DFT results

Compound  Symmetry  Case  Theory  Result
trigonal ordered Ta1.5Nb0.5IrAl3  P3m1  -  DFT (PBEsol)  density of states within about 0.4 eV of the Fermi level 0.525 states/eV per atom; energy of mixing from Ta2IrAl3 and Nb2IrAl3 in the P63/mmc structure 0.835 meV/atom
tetragonal AlLa2Ni4P3  P-4m2  -  DFT-LDA  density of states within about 0.4 eV of the Fermi level 0.562 states/eV per atom
Hf4CuGaC2  P-6m2  neutral Ga-on-Hf antisite (site 2 of 2), 32-atom cell  r2SCAN+SOC  density of states within about 0.4 eV of the Fermi level 0.412 states/eV per atom
tetragonal GePd2  I4/mmm  Ga_{Ge} center, 1/8 substitution  r2SCAN meta-GGA  density of states within about 0.4 eV of the Fermi level 0.416 states/eV per atom
orthorhombic Ag2GaSnSr  Imm2  neutral Ga_{i} center, supercell size: 25 atoms  r2SCAN meta-GGA  density of states within about 0.4 eV of the Fermi level 0.331 states/eV per atom
tetragonal BNi2  I4/mcm  -  HSE12  density of states within about 0.4 eV of the Fermi level 0.341 states/eV per atom
hexagonal ordered Mg2.5Zn0.5Ga  P63/mmc  Li_{Mg} center (4-fold site), 1/30 substitution  r2SCAN meta-GGA  density of states within about 0.4 eV of the Fermi level 0.249 states/eV per atom
trigonal CoSi4  P3121  Sn_{Si} center (site 2 of 3), 1/24 substitution  optPBE-vdW  density of states within about 0.4 eV of the Fermi level 0.230 states/eV per atom